{"compound": "Au2C", "space_group": "P63/mmc", "system": "on the lattice of Au2B", "method": "DFT-r2SCAN", "frequency of the lowest Γ-point optical mode (negative values denote imaginary frequencies) [1/cm]": -38.45}
{"compound": "inverse perovskite SnSr3O", "system": "ε_[001] = +1.6%, uniaxial", "method": "optPBE-vdW", "frequency of the lowest Γ-point optical mode (negative values denote imaginary frequencies) [1/cm]": 72.21}
{"compound": "HgAg2GeS4", "space_group": "I-42m, #121", "method": "PET-OMAD-S (machine-learned potential)", "frequency of the lowest Γ-point optical mode (negative values denote imaginary frequencies) [1/cm]": 31.91, "directionally averaged lattice thermal conductivity κL at room temperature [W m-1 K-1]": 0.766, "basal-plane (⊥ c) lattice thermal conductivity at room temperature [W m-1 K-1]": 0.800, "c-axis component of the lattice thermal conductivity tensor at room temperature [W m-1 K-1]": 0.699, "isotropic average of the lattice thermal conductivity tensor at room temperature in the absence of isotopic disorder [W m-1 K-1]": 0.769}
{"compound": "AuSn2", "space_group": "Pnnm", "system": "+3% biaxial strain in the (010) plane", "method": "PET-OMat-S (machine-learned potential)", "remark": "doubtful: it relaxed to a cell whose proportions differ from the given one's by over 8%", "frequency of the lowest Γ-point optical mode (negative values denote imaginary frequencies) [1/cm]": 32.18}
{"compound": "CuNaF2", "space_group": "R-3m, #166", "method": "DFT-PBEsol", "frequency of the lowest Γ-point optical mode (negative values denote imaginary frequencies) [1/cm]": 137.8}
{"compound": "NbYN2", "space_group": "P63/mmc, #194", "system": "ε_biax = +1.5% in the (0001) plane", "method": "PET-OMAD-S (machine-learned potential)", "frequency of the lowest Γ-point optical mode (negative values denote imaginary frequencies) [1/cm]": 116.3}
{"compound": "Zn10PtPd", "space_group": "C2/m, #12", "method": "DFT-r2SCAN", "frequency of the lowest Γ-point optical mode (negative values denote imaginary frequencies) [1/cm]": 62.79}
{"compound": "RuNb2Ta", "space_group": "F-43m, #216", "method": "PET-OMat-S (machine-learned potential)", "frequency of the lowest Γ-point optical mode (negative values denote imaginary frequencies) [1/cm]": 165.4}
{"compound": "HgHfN2", "space_group": "R-3m", "method": "PET-OMat-S (machine-learned potential)", "frequency of the lowest Γ-point optical mode (negative values denote imaginary frequencies) [1/cm]": 65.79}
{"compound": "SnNi2Zr2", "space_group": "Cmmm, #65", "method": "DFT-HSE06", "frequency of the lowest Γ-point optical mode (negative values denote imaginary frequencies) [1/cm]": 91.86}
{"compound": "ScPdP", "space_group": "F-43m", "method": "PET-OMat-S (machine-learned potential)", "frequency of the lowest Γ-point optical mode (negative values denote imaginary frequencies) [1/cm]": 204.0, "directionally averaged lattice thermal conductivity κL at room temperature [W m-1 K-1]": 10.12, "isotropic average of the lattice thermal conductivity tensor at room temperature in the absence of isotopic disorder [W m-1 K-1]": 10.63}
{"compound": "AlIn3PAs3", "space_group": "R3m, #160", "system": "ε_[1-100] = -1.5%, uniaxial", "method": "MACE-MPA-0 (machine-learned potential)", "frequency of the lowest Γ-point optical mode (negative values denote imaginary frequencies) [1/cm]": 36.72}
{"compound": "magnesium orthostannate", "space_group": "C2/m, #12", "method": "r2SCAN+D3(BJ)", "frequency of the lowest Γ-point optical mode (negative values denote imaginary frequencies) [1/cm]": 173.9, "average electronic part of the relative permittivity": 3.123, "polarization-averaged long-wavelength refractive index": 1.767}
{"compound": "TaLi7O6", "space_group": "R3, #146", "system": "ε_biax = -1.2% in the (0001) plane", "method": "DFT-r2SCAN", "frequency of the lowest Γ-point optical mode (negative values denote imaginary frequencies) [1/cm]": 196.2, "average electronic part of the relative permittivity": 3.243, "polarization-averaged long-wavelength refractive index": 1.801, "birefringence (ne − no)": 0.050}
{"compound": "SiO2", "space_group": "I-42d", "system": "+3% uniaxial strain along [110]", "method": "DFT-PBEsol", "frequency of the lowest Γ-point optical mode (negative values denote imaginary frequencies) [1/cm]": 110.3, "average electronic part of the relative permittivity": 2.204, "polarization-averaged long-wavelength refractive index": 1.484, "experimental value": "unstrained SiO2 (quartz, P3121): refractive index = 1.544 (optical frequencies); unstrained SiO2 (α-quartz, P3121): electronic permittivity = 2.4"}
{"compound": "GaBiO3", "space_group": "R-3, #148", "method": "DFT (LDA)", "frequency of the lowest Γ-point optical mode (negative values denote imaginary frequencies) [1/cm]": 103.1}